Calculated properties

Within PBEsol on HSE06 geometries, Zr at the Hf position neighboring Ta at the Hf position in monoclinic HfO2 (charge -1, spin 1, about C1 symmetry, nucleus: Hf with 7 O at 2.06 to 2.25 Å, 3.39 Å from the atom with the most spin) (remark: hardly checked against measurements for such a metal; the isotropic part lacks core polarization) is found to have a ¹⁷⁷Hf isotropic hyperfine parameter a_iso of 10.2 MHz and a ¹⁷⁷Hf anisotropic hyperfine parameter b (A∥ = a + 2b) of -0.20 MHz.

Within DFT-HSE06, Sb at the Hf position in ordered Hf0.5Zr0.5O2 in Pc (polar orthorhombic phase, Hf and Zr in alternate (001) planes, charge 0, spin 1/2, about C1 symmetry, nucleus: Hf with 7 O at 2.06 to 2.26 Å, 3.69 Å from the atom with the most spin) (remark: this charge is never the stable one; the isotropic part lacks core polarization) is found to have a ¹⁷⁷Hf isotropic hyperfine parameter a_iso of 4.23 MHz and a ¹⁷⁷Hf anisotropic hyperfine parameter b (A∥ = a + 2b) of 0.64 MHz.

Within PBEsol on HSE06 geometries, La on Hf's site next to La on Hf's site in HfSiO4 in I41/amd (charge -1, spin 1/2, about C2h symmetry, nucleus: Hf with 8 O at 2.07 to 2.33 Å, 4.51 Å from the atom with the most spin, mean of 2 alike) (remark: the isotropic part lacks core polarization) is found to have a ¹⁷⁷Hf isotropic hyperfine parameter a_iso of -0.72 MHz and a ¹⁷⁷Hf anisotropic hyperfine parameter b (A∥ = a + 2b) of 1.76 MHz.